Relaxed structures from a DFT study of the aqueous cleavage of the Si-N bond of Si(OH)3-NHSiH3 (a cluster model of silicon nitride) by HF with H3PO4; 3 further explicit waters, its parts already together

They can include metastable forms and fragments. Learned potentials proposed many of the starting structures.

An intermediate (1 F, 17 H, 1 N, 10 O, 1 P and 2 Si atoms, singlet), relaxed in B3LYP-D4 in a continuum of water:
32
pbc="F F F"
O -1.417 1.127 -3.441
Si -0.375 0.992 -2.151
O 0.534 -0.408 -1.869
O -0.342 2.167 -0.981
N -1.839 0.006 -1.25
Si -2.235 -1.641 -1.878
F 0.912 1.719 -2.987
O 1.067 -1.477 0.485
P 0.415 -0.82 1.762
O 1.358 0.337 2.241
O -0.997 -0.402 1.53
O 0.506 -1.903 2.88
O -1.844 2.168 1.275
O 2.846 -2.727 3.612
O 1.896 2.208 0.569
H -1.038 1.57 -4.215
H 1.402 -0.405 -2.303
H 1.136 2.245 -0.067
H -2.675 0.6 -1.27
H -1.877 -1.733 -3.305
H -3.69 -1.842 -1.698
H -1.473 -2.608 -1.064
H 1.437 -2.212 3.154
H 0.844 -1.058 -0.402
H 3.397 -1.995 3.935
H -0.972 2.17 -0.215
H -1.538 1.272 1.551
H -1.431 2.784 1.899
H 3.341 -3.097 2.863
H -1.6 -0.1 -0.246
H 1.577 1.072 1.558
H 2.674 1.99 0.031
